Simulation summary

With rev-vdW-DF2, we obtain for a Mg₂Sc₃Pd₄(10-10) slab [P-3m1, #164] (thickness t = 7.9 Å) (remark: doubtful: it includes the strain energy of another functional's geometry) a surface energy σ of 1.42 J m-2. With PET-OMAD-S (machine-learned potential), we obtain for the (100) surface of Hf3Si [I4/mmm] (4.1 Å film) a surface energy σ of 1.41 J m-2. Calculations on a Sc₄CSn₂(001) slab [I4/mmm, #139] (thickness t = 22.2 Å) with LDA (remark: doubtful: it includes the strain energy of another functional's geometry) yield a surface energy σ of 0.75 J m-2. With HSE06, we obtain for a TaNb₂Mo₃(110) slab [P4/mmm, #123] (thickness t = 4.5 Å) (remark: doubtful: it includes the strain energy of another functional's geometry) a surface energy σ of 2.95 J m-2. Calculations on a CaCo₂Sn₂(101) slab [I4/mmm, #139] (thickness t = 11.7 Å) with BEEF-vdW (remark: doubtful: it includes the strain energy of another functional's geometry) yield a surface energy σ of 1.11 J m-2. Calculations on the (010) surface of Na2CN2 [C2/m] (4.9 Å film) with LDA (remark: doubtful: it includes the strain energy of another functional's geometry) yield a surface energy σ of 0.45 J m-2. Calculations on a Sr₄AuGa(101) slab [P4/mmm, #123] (thickness t = 11.1 Å) with r²SCAN (remark: doubtful: it includes the strain energy of another functional's geometry) yield a surface energy σ of 0.71 J m-2. Calculations on a CaMgGa₂(110) slab [Fm-3m, #225] (thickness t = 7.3 Å) with LDA (remark: doubtful: it includes the strain energy of another functional's geometry) yield a surface energy σ of 0.96 J m-2. With GGA-PBEsol, we obtain for a MnPd₁₀(001) slab [C2/m, #12] (thickness t = 5.9 Å) a surface energy σ of 2.02 J m-2. With r²SCAN, we obtain for a MnCo₃(0001) slab [R-3m, #166] (thickness t = 15.8 Å) (remark: doubtful: it includes the strain energy of another functional's geometry) a surface energy σ of 2.07 J m-2. Calculations on a Pd₃Ag₄(010) slab [Immm, #71] (thickness t = 4.0 Å) with PET-MAD-S 1.6 (machine-learned potential) yield a surface energy σ of 1.32 J m-2. With r2SCAN+rVV10, we obtain for an ordered In₀.₇₅Al₀.₂₅N(11-20) slab [R-3m, #166] (thickness t = 6.4 Å) a surface energy σ of 1.95 J m-2. Calculations on a TiMoC(11-20) slab [R3m, #160] (thickness t = 6.0 Å) with LDA (remark: doubtful: it includes the strain energy of another functional's geometry) yield a surface energy σ of 3.45 J m-2. With r²SCAN, we obtain for a MgScZnIn(110) slab [F-43m, #216] (thickness t = 21.6 Å) a surface energy σ of 0.91 J m-2. With GGA-PBEsol, we obtain for a VRuGa(110) slab [I4mm, #107] (thickness t = 10.6 Å) a surface energy σ of 1.93 J m-2. With r²SCAN, we obtain for a TaW₂Mo(010) slab [Imm2, #44] (thickness t = 4.5 Å) a surface energy σ of 3.18 J m-2. Calculations on a Nb₈Ir(100) slab [I4/mmm, #139] (thickness t = 4.8 Å) with HSE06 (remark: doubtful: it includes the strain energy of another functional's geometry) yield a surface energy σ of 2.89 J m-2. Calculations on the (100) surface of Zr4RhGe [I422] (6.5 Å film) with HSE06 (remark: doubtful: it includes the strain energy of another functional's geometry) yield a surface energy σ of 2.04 J m-2. Calculations on a Zr₂Rh₂Ag(100) slab [P4/mbm, #127] (thickness t = 11.2 Å) with SevenNet-l3i5 (machine-learned potential) yield a surface energy σ of 1.57 J m-2. Calculations on an iron monosilicide(110) slab [Pm-3m, #221] (thickness t = 13.5 Å) with GGA-PBEsol yield a surface energy σ of 2.00 J m-2. With r²SCAN, we obtain for a rock-salt indium(III) arsenide(001) slab [Fm-3m, #225] (thickness t = 11.3 Å) a surface energy σ of 0.36 J m-2. Measurements on InAs (F-43m) find a surface energy of 0.43 J/m² (single crystal, (110) face, indentation). Calculations on a CaCuIn(10-10) slab [P-62m, #189] (thickness t = 6.4 Å) with r2SCAN+SOC (remark: doubtful: it includes the strain energy of another functional's geometry) yield a surface energy σ of 0.93 J m-2. With HSE06, we obtain for a NaLiZnTe₂(11-20) slab [P3m1, #156] (thickness t = 13.3 Å) a surface energy σ of 0.25 J m-2. Calculations on a La₆P₅S(010) slab [C2/m, #12] (thickness t = 6.3 Å) with optB88-vdW (remark: doubtful: it includes the strain energy of another functional's geometry) yield a surface energy σ of 1.58 J m-2. With HISS+SOC, we obtain for a Pb₂SnSeTe₂(11-20) slab [P3m1, #156] (thickness t = 4.4 Å) (remark: doubtful: it includes the strain energy of another functional's geometry) a surface energy σ of 0.14 J m-2. With SevenNet-l3i5 (machine-learned potential), we obtain for the (11-20) surface of SrAg2Zn [R3m] (9.1 Å film) a surface energy σ of 0.51 J m-2. With PBEsol+D3(BJ), we obtain for a chalcopyrite-ordered In₀.₅Ga₀.₅As(110) slab (thickness t = 12.5 Å) (remark: doubtful: it includes the strain energy of another functional's geometry) a surface energy σ of 0.88 J m-2. With HSE06, we obtain for the (0001) surface of Ag8Cu [P-31m] (20.8 Å film) (remark: doubtful: it includes the strain energy of another functional's geometry) a surface energy σ of 0.78 J m-2. Calculations on a TiFe₂Rh(110) slab [F-43m, #216] (thickness t = 6.2 Å) with PET-OMat-S (machine-learned potential) yield a surface energy σ of 2.09 J m-2. With HSE12s, we obtain for a CaCo₂BP(100) slab [I4mm, #107] (thickness t = 7.2 Å) (remark: doubtful: it includes the strain energy of another functional's geometry) a surface energy σ of 2.05 J m-2. Calculations on a HfCuZn(10-10) slab [P-62m, #189] (thickness t = 11.7 Å) with BLYP (remark: doubtful: it includes the strain energy of another functional's geometry) yield a surface energy σ of 1.90 J m-2. With GGA-PBEsol, we obtain for the (100) surface of YMoO3 [Pnma] (11.8 Å film) (remark: not the ground state; doubtful) a surface energy σ of 1.26 J m-2.